DFT results

We ran HISS+SOC on Ba4PbO5 (I4) and found that its calculated smallest direct gap is 4.179 eV.